Calculated properties

We ran r²SCAN+rVV10 on C16H11F3O (P-1) and found that its electrons per atom (filled shells, F 2p) is 5.1 and its band centre from the valence band top (filled shells, F 2p) is -5.95 eV.
We ran r2SCAN on Sc2(HPO3)3 (P6_3/m) and found that its electrons per atom (filled shells, O 2p) is 5.0 and its band centre from the valence band top (filled shells, O 2p) is -2.16 eV.
We ran r2SCAN on Sc2Cr4Ge3C3 (C2/c) and found that its electrons per atom (filled shells, C 2p) is 3.3 and its band centre from the Fermi level (filled shells, C 2p) is -3.94 eV.
When yavapaiite-type BaZr(PO4)2 is calculated with r2SCAN, the electrons per atom (filled shells, Ba 5p) is 6.0, the band centre from the valence band top (filled shells, Ba 5p) is -10.17 eV, the electrons per atom (filled shells, Zr 4d) is 1.7, the band centre from the valence band top (filled shells, Zr 4d) is -3.93 eV, the electrons per atom (filled shells, P 3p) is 1.0 and the band centre from the valence band top (filled shells, P 3p) is -4.73 eV.
When ThZrN2Te (P2_1/m) is calculated with r2SCAN, the electrons per atom (filled shells, N 2p) is 3.9, the band centre from the valence band top (filled shells, N 2p) is -3.09 eV, the electrons per atom (filled shells, Te 5s) is 1.7, the band centre from the valence band top (filled shells, Te 5s) is -10.60 eV, the electrons per atom (filled shells, Te 5p) is 4.6 and the band centre from the valence band top (filled shells, Te 5p) is -2.12 eV.
We ran r2SCAN on SrGa2S4 (Fddd) and found that its electrons per atom (filled shells, Ga 4s) is 0.9, its band centre from the valence band top (filled shells, Ga 4s) is -7.04 eV, its electrons per atom (filled shells, Ga 4p) is 1.7, its electrons per atom (filled shells, S 3p) is 4.8 and its band centre from the valence band top (filled shells, S 3p) is -1.81 eV.
When MgZrGe (Pnma) is calculated with r2SCAN, the electrons per atom (filled shells, Zr 4d) is 3.3, the band centre from the Fermi level (filled shells, Zr 4d) is -1.95 eV, the electrons per atom (filled shells, Ge 4s) is 1.5, the band centre from the Fermi level (filled shells, Ge 4s) is -9.36 eV, the electrons per atom (filled shells, Ge 4p) is 3.6 and the band centre from the Fermi level (filled shells, Ge 4p) is -3.15 eV.
We ran r2SCAN on Mg5AgAu4 (P4/mmm) and found that its electrons per atom (filled shells, Ag 4d) is 9.9, its band centre from the Fermi level (filled shells, Ag 4d) is -5.40 eV, its electrons per atom (filled shells, Au 5d) is 9.8 and its band centre from the Fermi level (filled shells, Au 5d) is -5.09 eV.
When BaNdFe2O5 (P4/mmm) is calculated with r²SCAN+U, the electrons per atom (filled shells, O 2p) is 5.1 and the band centre from the valence band top (filled shells, O 2p) is -4.00 eV.
When Sr2Pd4GeP3 (P-4m2) is calculated with r2SCAN, the electrons per atom (filled shells, Pd 4d) is 9.3, the band centre from the Fermi level (filled shells, Pd 4d) is -3.61 eV, the electrons per atom (filled shells, Ge 4s) is 1.6, the band centre from the Fermi level (filled shells, Ge 4s) is -8.39 eV, the electrons per atom (filled shells, Ge 4p) is 2.8 and the band centre from the Fermi level (filled shells, Ge 4p) is -3.34 eV.
We ran r2SCAN on Y2PtGe2 (P4/mbm) and found that its electrons per atom (filled shells, Y 4d) is 2.2, its band centre from the Fermi level (filled shells, Y 4d) is -2.45 eV, its electrons per atom (filled shells, Pt 5d) is 8.9, its band centre from the Fermi level (filled shells, Pt 5d) is -3.78 eV, its electrons per atom (filled shells, Ge 4s) is 1.3 and its band centre from the Fermi level (filled shells, Ge 4s) is -9.31 eV.
When Hg2ZnF8 (P-1) is calculated with r²SCAN+rVV10, the electrons per atom (filled shells, Hg 5d) is 9.5, the band centre from the valence band top (filled shells, Hg 5d) is -4.98 eV, the electrons per atom (filled shells, Zn 3d) is 9.9, the band centre from the valence band top (filled shells, Zn 3d) is -3.68 eV, the electrons per atom (filled shells, F 2p) is 5.6 and the band centre from the valence band top (filled shells, F 2p) is -2.70 eV.
We ran r²SCAN+rVV10 on La6PdCl11 (C2/m) and found that its electrons per atom (filled shells, Cl 3p) is 5.4 and its band centre from the valence band top (filled shells, Cl 3p) is -6.17 eV.
When BaPdSnGe2 (I4mm) is calculated with r2SCAN, the electrons per atom (filled shells, Sn 5p) is 2.8, the band centre from the Fermi level (filled shells, Sn 5p) is -3.02 eV, the electrons per atom (filled shells, Ge 4s) is 1.6, the band centre from the Fermi level (filled shells, Ge 4s) is -8.12 eV, the electrons per atom (filled shells, Ge 4p) is 2.9 and the band centre from the Fermi level (filled shells, Ge 4p) is -2.83 eV.
When NdZnSbO (P4/nmm) is calculated with r2SCAN, the electrons per atom (filled shells, Nd 5d) is 1.4, the band centre from the valence band top (filled shells, Nd 5d) is -4.60 eV, the electrons per atom (filled shells, Zn 3d) is 10, the band centre from the valence band top (filled shells, Zn 3d) is -7.83 eV, the electrons per atom (filled shells, Sb 5s) is 1.7 and the band centre from the valence band top (filled shells, Sb 5s) is -9.59 eV.
When Pd2SnTe (P-6m2) is calculated with r2SCAN, the electrons per atom (filled shells, Pd 4d) is 9.3, the band centre from the Fermi level (filled shells, Pd 4d) is -3.35 eV, the electrons per atom (filled shells, Sn 5s) is 1.5, the band centre from the Fermi level (filled shells, Sn 5s) is -7.63 eV, the electrons per atom (filled shells, Sn 5p) is 2.4 and the band centre from the Fermi level (filled shells, Sn 5p) is -3.43 eV.
When Ba3MnSb2O9 (P-3m1) is calculated with r²SCAN+U, the electrons per atom (filled shells, Sb 5p) is 1.1, the band centre from the valence band top (filled shells, Sb 5p) is -5.88 eV, the electrons per atom (filled shells, O 2p) is 5.2 and the band centre from the valence band top (filled shells, O 2p) is -3.29 eV.
When In3(BF4)2 (R-3m) is calculated with r2SCAN, the electrons per atom (filled shells, F 2p) is 5.5 and the band centre from the Fermi level (filled shells, F 2p) is -6.88 eV.
We ran r2SCAN on Ba2Si2O5(OH)2·H2O (Fdd2) and found that its electrons per atom (filled shells, Ba 5p) is 5.9, its band centre from the valence band top (filled shells, Ba 5p) is -9.85 eV, its electrons per atom (filled shells, H 1s) is 0.4, its band centre from the valence band top (filled shells, H 1s) is -6.10 eV, its electrons per atom (filled shells, Si 3p) is 0.9 and its band centre from the valence band top (filled shells, Si 3p) is -3.73 eV.
When Ti6WAl5 (Cmmm) is calculated with r2SCAN, the electrons per atom (filled shells, Ti 3d) is 3.0, the band centre from the Fermi level (filled shells, Ti 3d) is -1.57 eV, the electrons per atom (filled shells, W 5d) is 5.1, the band centre from the Fermi level (filled shells, W 5d) is -2.00 eV, the electrons per atom (filled shells, Al 3p) is 2.4 and the band centre from the Fermi level (filled shells, Al 3p) is -2.93 eV.
We ran r2SCAN on RhPd3Pt8 (P1) and found that its electrons per atom (filled shells, Rh 4d) is 8.1, its band centre from the Fermi level (filled shells, Rh 4d) is -2.68 eV, its electrons per atom (filled shells, Pd 4d) is 9.2, its band centre from the Fermi level (filled shells, Pd 4d) is -2.91 eV, its electrons per atom (filled shells, Pt 5d) is 8.9 and its band centre from the Fermi level (filled shells, Pt 5d) is -3.35 eV.
We ran r2SCAN on Sc2TiCo2 (C2/c) and found that its electrons per atom (filled shells, Sc 3d) is 1.8, its band centre from the Fermi level (filled shells, Sc 3d) is -1.84 eV, its electrons per atom (filled shells, Ti 3d) is 3.0, its band centre from the Fermi level (filled shells, Ti 3d) is -1.78 eV, its electrons per atom (filled shells, Co 3d) is 8.0 and its band centre from the Fermi level (filled shells, Co 3d) is -1.96 eV.
When Tl3Zn2MnF9 (P-3m1) is calculated with r²SCAN+U, the electrons per atom (filled shells, Tl 6s) is 1.9, the band centre from the valence band top (filled shells, Tl 6s) is -2.73 eV, the electrons per atom (filled shells, Tl 6p) is 0.5, the band centre from the valence band top (filled shells, Tl 6p) is -4.23 eV, the electrons per atom (filled shells, Zn 3d) is 10 and the band centre from the valence band top (filled shells, Zn 3d) is -4.62 eV.
When Cu3Co9O16 (C222) is calculated with r²SCAN+U, the electrons per atom (filled shells, Cu 3d) is 9.2, the band centre from the valence band top (filled shells, Cu 3d) is -3.54 eV, the electrons per atom (filled shells, Co 3d) is 7.2, the band centre from the valence band top (filled shells, Co 3d) is -2.14 eV, the electrons per atom (filled shells, O 2p) is 5.0 and the band centre from the valence band top (filled shells, O 2p) is -3.72 eV.
We ran r²SCAN+rVV10 on Na2CaZrSe4 (P2/m) and found that its electrons per atom (filled shells, Zr 4d) is 2.6, its electrons per atom (filled shells, Se 4p) is 5.0 and its band centre from the valence band top (filled shells, Se 4p) is -1.99 eV.
We ran r²SCAN+U on Mn2GaCr3O8 (R-3m) and found that its electrons per atom (filled shells, Cr 3d) is 4.1, its band centre from the valence band top (filled shells, Cr 3d) is -2.23 eV, its electrons per atom (filled shells, O 2p) is 5.1 and its band centre from the valence band top (filled shells, O 2p) is -3.78 eV.
When CdHPO3 (cadmium phosphite) (R-3) is calculated with r2SCAN, the electrons per atom (filled shells, Cd 4d) is 10, the band centre from the valence band top (filled shells, Cd 4d) is -5.88 eV, the electrons per atom (filled shells, H 1s) is 1.1, the band centre from the valence band top (filled shells, H 1s) is -3.91 eV, the electrons per atom (filled shells, P 3p) is 1.4 and the band centre from the valence band top (filled shells, P 3p) is -5.14 eV.
When ScZr2Ga6 (P6/mmm) is calculated with r2SCAN, the electrons per atom (filled shells, Sc 3d) is 1.9, the band centre from the Fermi level (filled shells, Sc 3d) is -1.78 eV, the electrons per atom (filled shells, Zr 4d) is 3.1, the band centre from the Fermi level (filled shells, Zr 4d) is -2.04 eV, the electrons per atom (filled shells, Ga 4s) is 0.9 and the band centre from the Fermi level (filled shells, Ga 4s) is -7.86 eV.
We ran r2SCAN on Mg2Pd4AuSb (R-3m) and found that its electrons per atom (filled shells, Pd 4d) is 9.5, its band centre from the Fermi level (filled shells, Pd 4d) is -3.06 eV, its electrons per atom (filled shells, Au 5d) is 9.8, its band centre from the Fermi level (filled shells, Au 5d) is -4.32 eV, its electrons per atom (filled shells, Sb 5s) is 1.6 and its band centre from the Fermi level (filled shells, Sb 5s) is -10.42 eV.
We ran r2SCAN on Sc4Pd2Pt3 (C2/m) and found that its electrons per atom (filled shells, Sc 3d) is 1.8, its band centre from the Fermi level (filled shells, Sc 3d) is -2.74 eV, its electrons per atom (filled shells, Pd 4d) is 9.3, its band centre from the Fermi level (filled shells, Pd 4d) is -3.52 eV, its electrons per atom (filled shells, Pt 5d) is 9.0 and its band centre from the Fermi level (filled shells, Pt 5d) is -3.56 eV.
When ErAu3 (Pmmn) is calculated with r2SCAN, the electrons per atom (filled shells, Er 5d) is 2.3, the band centre from the Fermi level (filled shells, Er 5d) is -3.31 eV, the electrons per atom (filled shells, Au 5d) is 9.6 and the band centre from the Fermi level (filled shells, Au 5d) is -4.70 eV.
When Ba3PtAu (Cmmm) is calculated with r2SCAN, the electrons per atom (filled shells, Ba 5p) is 6.0, the band centre from the Fermi level (filled shells, Ba 5p) is -14.26 eV, the electrons per atom (filled shells, Pt 5d) is 9.5, the band centre from the Fermi level (filled shells, Pt 5d) is -3.03 eV, the electrons per atom (filled shells, Au 5d) is 9.9 and the band centre from the Fermi level (filled shells, Au 5d) is -4.42 eV.